Computed values

HSE12 run on beta-MoGe2 (space group I4/mmm), +3% shear strain between [001] and [100] (remark: without LO-TO splitting) finished: highest Γ-point phonon frequency = 285 cm^-1
r2SCAN meta-GGA run on TaNb3As2P2 (space group Cm, no. 8), -3.6% biaxial strain in the (001) plane (remark: without LO-TO splitting) finished: highest Γ-point phonon frequency = 413 cm^-1
HSE06 hybrid DFT run on YRu2Ga2C (space group P4/mmm, no. 123) (remark: without LO-TO splitting) finished: highest Γ-point phonon frequency = 494 cm^-1
HSE06 hybrid DFT run on Mg2Pd2Zn (space group Immm) (remark: without LO-TO splitting) finished: highest Γ-point phonon frequency = 296 cm^-1